1. HfTi3CN in Amm2, Zr_Hf defect, 1 out of 4: PET-OMat-S (machine-learned potential) ΔE_sub 0.13 eV
2. PbSnSTe in R3m, Bi substituting for Te, 1 in 7: r2SCAN (remark: doubtful) ΔE_sub 1.55 eV
3. TiSnO4 in I-4m2, Ga_Sn defect, 1 out of 5: PBE ΔE_sub 1.17 eV
4. LiTi3S6 in P-3m1, Pb substituting for Ti (site 2 of 2), 1 in 9: PBE (remark: doubtful: it includes the strain energy of another functional's geometry) ΔE_sub 4.84 eV
5. Cs2PdC2 in P-3m1, Ga substituting for C, 1 in 12: PBE (remark: doubtful: it includes the strain energy of another functional's geometry) ΔE_sub 2.55 eV
6. YScInN3 in Imm2, Hf substituting for Y, 1 in 5: LDA (remark: doubtful: it includes the strain energy of another functional's geometry) ΔE_sub -0.18 eV
7. Y2ScAlN4 in R-3m, Si substituting for N (next to 3 Al and 3 Y), 1 in 16: r2SCAN ΔE_sub 3.82 eV
8. Hf2ZrCN2 in P3m1, Mo_Hf defect (next to 3 C and 3 N), 1 out of 8: r2SCAN+SOC (remark: doubtful: it includes the strain energy of another functional's geometry) ΔE_sub 2.65 eV
9. ordered W0.5Mo0.5 in Pmm2, Zr_W defect (site 3 of 4), 1 out of 16: SevenNet-0 (machine-learned potential) ΔE_sub 0.17 eV
10. HfPdSi in Pnma, Sb_Si defect, 1 out of 8: PBE ΔE_sub 1.28 eV
11. TiCrN2 in P4/mmm, Ni substituting for Cr, 1 in 8: PBEsol ΔE_sub 1.83 eV
12. zirconium silicon sulfide (ZrSiS) in P4/nmm, Se_S defect, 1 out of 8: PET-MAD-S 1.6 (machine-learned potential) ΔE_sub 0.59 eV
13. zinc silicon nitride (ZnSiN2) in R3m, S_N defect (next to 1 Si), 1 out of 14: LAK (remark: doubtful: it includes the strain energy of another functional's geometry) ΔE_sub 2.76 eV
14. HfNbCN in R3m, Zr_Nb defect, 1 out of 7: r2SCAN ΔE_sub -1.19 eV
15. BaSrPt2As2 in P-3m1, K_Ba defect, 1 out of 4: PBEsol ΔE_sub 1.76 eV
16. Cu4SnN4 in P-43m, S_N defect, 1 out of 16: PBE ΔE_sub -2.04 eV
17. AlB5N6 in Cm, C_N defect (site 3 of 6), 1 out of 24: PBE+D3(BJ) (remark: doubtful: it includes the strain energy of another functional's geometry) ΔE_sub 4.05 eV
18. ruthenium dioxide (RuO2) in P42/mnm, F_O defect, 1 out of 16: PBEsol ΔE_sub -0.33 eV
19. InGa2P2As in Imm2, Sn_As defect, 1 out of 5: PBEsol ΔE_sub 1.51 eV
20. TiNb4AlC2 in P-6m2, Pb_Al defect, 1 out of 4: PBE (remark: doubtful: it includes the strain energy of another functional's geometry) ΔE_sub 1.30 eV
21. InBNSb in P3m1, Be substituting for B, 1 in 9: SevenNet-l3i5 (machine-learned potential) ΔE_sub -0.38 eV
22. lithium fluoride (LiF), S_F defect, 1 out of 16: PBEsol ΔE_sub 7.47 eV
23. YScCo4B4 in P4/mmm, Zr substituting for Y, 1 in 4: PBE ΔE_sub 0.08 eV
24. HfTiSe4, Zr substituting for Hf in a sheet, 1 in 6: PBEsol ΔE_sub -0.04 eV